Simulation summary

Crystal; Space group; Theory; Bulk modulus [GPa]
ZrSiC2; P6_3mc; DFT (PBEsol); 166